{"formula": "TiGeO₄", "sg": "P2/c", "xc": "PBEsol", "remark": "without LO-TO splitting", "top optical phonon [cm-1]": 781}
{"formula": "CaV2O6", "sg": "C2/m", "case": "-1.5% biaxial strain in the (001) plane", "xc": "HSE06+BSE", "binding energy of the lowest direct exciton [eV]": 1.779, "energy of the lowest bright exciton [eV]": 2.753, "refractive index at 589 nm with excitons": 2.137}
{"formula": "alpha-TiPt", "case": "under +3.38% shear between [100] and [010]", "xc": "r²SCAN", "lowest optical phonon at the zone centre (negative if imaginary) [cm⁻¹]": 70.18}
{"formula": "anatase-type zirconia", "sg": "I4₁/amd", "case": "(110) plane strained biaxially by +2.4%", "xc": "r²SCAN", "strain normal to the (110) plane [%]": -3.065}
{"formula": "hafnium arsenide HfAs", "sg": "R3m", "xc": "LDA", "density of states within about 0.2 eV of the Fermi level [states/eV per atom]": 0.208}
{"formula": "Li2O", "sg": "P42/mnm", "case": "started as P42/mnm", "xc": "HSE06+BSE", "binding energy of the lowest direct exciton [eV]": 0.703, "energy of the lowest bright exciton [eV]": 4.402, "refractive index at 589 nm with excitons": 1.899, "observed": "Li2O (Fm-3m): refractive index = 1.64 (at 590 nm)"}
{"formula": "MgAg₂SiTe₄", "sg": "I-4", "xc": "r²SCAN", "hole mass (harmonic mean over directions) [m_e]": 0.359}
{"formula": "BaYAgSe3", "sg": "Cmcm", "xc": "LDA", "remark": "doubtful: it includes the strain energy of another functional's geometry", "energy of formation [eV/atom]": -1.58}
{"formula": "Cs₄SiGeS₆", "sg": "Cm", "case": "under 4 GPa", "xc": "HSE06", "longest distance from Ge to its first shell of neighbours [Å]": 2.275, "change in volume [%]": -16.59}
{"formula": "PtPd", "sg": "I41/amd", "xc": "rev-vdW-DF2", "energy of formation [eV/atom]": -0.02}
{"formula": "V2MoO8", "sg": "Cmm2", "case": "-1% uniaxial strain along [100]", "xc": "PBEsol", "lowest optical phonon at the zone centre (negative if imaginary) [cm⁻¹]": -86.09, "mean electronic relative permittivity": 6.323, "long-wavelength refractive index (mean over directions)": 2.514}
{"formula": "barium strontium silicide BaSrSi", "sg": "F-43m", "xc": "vdW-DF2", "volume [Å³/atom]": 42.0}